Q: What does B2GP-PLYP-D3(BJ)//ωB97X-D3(BJ) give for gaseous YCp2(SiH3) (name: bis(cyclopentadienyl)(silyl)yttrium) (remark: not checked against measurements)?
A: The VIE is 7.55 eV, the first adiabatic ionization energy (cation relaxes to a rearranged structure) is 6.89 eV, the electron affinity (vertical) is 0.41 eV, the adiabatic electron affinity (EA_a) is 0.58 eV and the vertical electron detachment energy of the anion is 0.64 eV.

Q: What does PBE0-D3(BJ)//ωB97X-D3(BJ) give for gaseous Zr(OMe)4(SMe2) (name: (dimethyl sulfide)tetramethoxozirconium) (remark: not checked against measurements)?
A: The VIE is 8.33 eV and the IE_ad is 7.66 eV.

Q: What does ωB97M-V//ωB97X-D3(BJ) give for gaseous CrCp(OH) (name: (cyclopentadienyl)(hydroxo)chromium) (remark: not checked against measurements)?
A: The VIE is 7.05 eV, the IE_ad is 6.55 eV, the adiabatic electron affinity (EA_a) is 0.53 eV and the vertical electron detachment energy of the anion is 1.18 eV.

Task: estimate the ωB97M-V//ωB97X-D3(BJ) result for gaseous Ti(NMe2)3(O2CH) (name: tris(dimethylamido)(formato)titanium) (remark: not checked against measurements).
Answer: VIE 7.79 eV, IE_ad 6.91 eV, adiabatic electron affinity (EA_a) 0.95 eV and vertical electron detachment energy of the anion 1.46 eV

Q: What does PBE0-D3(BJ)//ωB97X-D3(BJ) give for gaseous CoCp(C2Me2) (name: (2-butyne)(cyclopentadienyl)cobalt) (remark: not checked against measurements; a ground state's spin is unsure)?
A: The VIE is 7.14 eV, the IE_ad is 6.52 eV, the electron affinity (vertical) is 0.29 eV and the adiabatic electron affinity (EA_a) is 0.60 eV.

Q: What does PBE0-D3(BJ)//ωB97X-D3(BJ) give for gaseous Cr(CO)4(NMe3) (name: tetracarbonyl(trimethylamine)chromium) (remark: not checked against measurements; the double hybrid and the other functionals disagree)?
A: The VIE is 7.20 eV.

Task: estimate the PBE0-D3(BJ)//ωB97X-D3(BJ) result for gaseous SeMe(NiPr2) (name: (diisopropylamido)(methyl)selenium) (remark: not checked against measurements).
Answer: VIE 7.63 eV, EA (adiabatic, anion made up of loosely associated fragments) 0.21 eV and vertical detachment energy of the anion (weakly bound fragments) 2.06 eV

Q: What does r²SCAN-D4//ωB97X-D3(BJ) give for gaseous Cu(OH)(iPr-amd) (name: (N,N'-diisopropylacetamidinato)(hydroxo)copper) (remark: not checked against measurements)?
A: The VIE is 7.21 eV, the IE_ad is 7.00 eV and the VDE (rearranged anion) is 2.57 eV.

Task: estimate the CCSD(T)//ωB97X-D3(BJ) result for gaseous ZnCl(OAc) (name: (acetato)chlorozinc) (remark: not checked against measurements).
Answer: VIE 11.07 eV, first adiabatic ionization energy (cation relaxes to a rearranged structure) 10.48 eV, adiabatic electron affinity (EA_a) 0.76 eV and vertical electron detachment energy of the anion 2.13 eV

Task: estimate the ωB97M-V//ωB97X-D3(BJ) result for gaseous Nb(iPr)F4 (name: tetrafluoro(isopropyl)niobium) (remark: not checked against measurements).
Answer: VIE 10.23 eV, IE_ad 8.99 eV, electron affinity (vertical) 1.01 eV, adiabatic electron affinity (EA_a) 1.67 eV and vertical electron detachment energy of the anion 2.19 eV

Q: What does B2GP-PLYP-D3(BJ)//ωB97X-D3(BJ) give for gaseous FeCpEt(CO)2 (name: dicarbonyl(cyclopentadienyl)(ethyl)iron) (remark: not checked against measurements; spin-contaminated)?
A: The VIE is 8.00 eV, the IE_ad is 7.94 eV and the vertical electron detachment energy of the anion is 0.56 eV.

Task: estimate the PBE0-D3(BJ)//ωB97X-D3(BJ) result for gaseous W(CO)4(py) (name: tetracarbonyl(pyridine)tungsten) (remark: not checked against measurements).
Answer: VIE 7.25 eV, IE_ad 7.07 eV, electron affinity (vertical) 1.40 eV, adiabatic electron affinity (EA_a) 1.69 eV and vertical electron detachment energy of the anion 1.93 eV

Task: estimate the CCSD(T)//ωB97X-D3(BJ) result for gaseous HfCp(NH2)2 (name: diamido(cyclopentadienyl)hafnium) (remark: not checked against measurements).
Answer: VIE 5.80 eV and IE_ad 5.56 eV

Q: What does ωB97M-V//ωB97X-D3(BJ) give for gaseous TeH(NEt2) (name: (diethylamido)hydridotellurium) (remark: not checked against measurements)?
A: The VIE is 8.22 eV, the EA (adiabatic, anion made up of loosely associated fragments) is 0.74 eV and the vertical detachment energy of the anion (weakly bound fragments) is 2.31 eV.

Q: What does CCSD(T)//ωB97X-D3(BJ) give for gaseous Ru(CO)3(NH3) (name: amminetricarbonylruthenium) (remark: not checked against measurements)?
A: The VIE is 7.63 eV, the IE_ad is 6.86 eV, the electron affinity (vertical) is 0.36 eV, the adiabatic electron affinity (EA_a) is 0.64 eV and the vertical electron detachment energy of the anion is 1.22 eV.

Task: estimate the ωB97M-V//ωB97X-D3(BJ) result for gaseous Mo(NCMe)2 (name: bis(acetonitrile)molybdenum) (remark: not checked against measurements).
Answer: VIE 7.53 eV, first adiabatic ionization energy (cation relaxes to a rearranged structure) 5.11 eV, electron affinity (vertical) 0.74 eV and vertical electron detachment energy of the anion 1.79 eV